hexagonal MnTe, (10-10) surface, film 14.6 angstroms in thickness / GGA-PBE (remark: not the ground state) / electronic density of states near the Fermi level (within about 0.2 eV): 0.619 states/eV per atom / spin polarization ratio near the Fermi energy: 9.20 % / maximum atom-resolved spin moment: 3.881 μ_B
Hf3ZrTi2N6 [C2/m], (100) surface, film 4.7 angstroms in thickness / GGA-PBEsol / electronic density of states near the Fermi level (within about 0.2 eV): 0.577 states/eV per atom
Na2AgSn [P63/mmc], (10-10) surface, 8.4 Å film / WC / electronic density of states near the Fermi level (within about 0.2 eV): 0.728 states/eV per atom
WGeSi [I4mm], (100) surface, film 9.8 angstroms in thickness / GGA-PBEsol / electronic density of states near the Fermi level (within about 0.2 eV): 0.554 states/eV per atom
Ti2CoNiSi2 [Pmn21], (100) surface, 3.7 Å film / GGA-PBE / electronic density of states near the Fermi level (within about 0.2 eV): 0.889 states/eV per atom
Nb, (111) surface, film 10.5 angstroms in thickness / DFT-LDA / electronic density of states near the Fermi level (within about 0.2 eV): 1.296 states/eV per atom
Te, (0001) film, about 8 Å thick, with S for the outermost Te / GGA-PBEsol (remark: doubtful) / electronic density of states near the Fermi level (within about 0.2 eV): 0.350 states/eV per atom
InN, thin (110)-oriented layer, thickness of about 8 Å, with substitution of the outermost In by Ga / GGA-PBEsol / electronic density of states near the Fermi level (within about 0.2 eV): 0.288 states/eV per atom
BeCo2Si [Fm-3m], (110) surface, film 7.5 angstroms in thickness / AM05 / electronic density of states near the Fermi level (within about 0.2 eV): 0.623 states/eV per atom
WMoSi4 [Cmmm], (100) surface, 4.6 Å film / GGA-PBEsol / electronic density of states near the Fermi level (within about 0.2 eV): 0.704 states/eV per atom
LiFeAs, thin (100)-oriented layer, approximately 8 Å thick / DFT-LDA / electronic density of states near the Fermi level (within about 0.2 eV): 0.704 states/eV per atom / spin polarization ratio near the Fermi energy: -33.61 % / maximum atom-resolved spin moment: 1.972 μ_B
CoNiSi2 [Pmc2_1], (010) surface, film 5.7 angstroms in thickness / GGA-PBEsol / electronic density of states near the Fermi level (within about 0.2 eV): 0.745 states/eV per atom